DFT results

With r2SCAN, we obtain for AgSn$_{5}$Sb$_{4}$ (silver tin antimonide) [#139] a D(E) averaged from about 0.2 eV below to about 0.2 eV above E$_{F}$ of 0.504 states/eV per atom.
Calculations on intermetallic Mn$_{8}$Co$_{10}$NiPd [#139] (under biaxial strain of +2.4% in the (001) plane) with PBEsol yield a strain along the (001) plane normal of -2.771 %.
With PBEsol, we obtain for Na$_{3}$MnCl$_{5}$ (sodium manganese chloride) [#140] (remark: without LO-TO splitting) a maximum zone-center phonon frequency (no LO-TO splitting) of 334 cm^-1.
With PET-OMat-S (machine-learned potential), we obtain for SrB6 [Pm-3m] (on the lattice of CaB6) a Hill shear modulus of 122.8 GPa, a VRH-averaged elastic modulus E of 292.5 GPa, an elastic constant C$_{11}$ of 451.7 GPa, an elastic constant C$_{12}$ of 10.73 GPa, an elastic constant C$_{44}$ of 81.22 GPa and a Poisson's ratio (Voigt–Reuss–Hill average) of 0.191.
Calculations on Zn2HgS2Te [I-4m2] with optB86b-vdW yield a conduction-band effective mass of 0.05 m_0.
With r2SCAN, we obtain for Ca2PtCuAl4 [Amm2] a lowest optical phonon frequency at Γ (imaginary shown as negative) of 106.4 cm^-1.
With r2SCAN, we obtain for UPdAu4 [F-43m] a ΔH$_{f}$ of -0.07 eV/atom.
With DD-RSH-CAM, we obtain for H$_{5}$NCl$_{2}$ [#44] a calculated bandgap energy of 9.14 eV.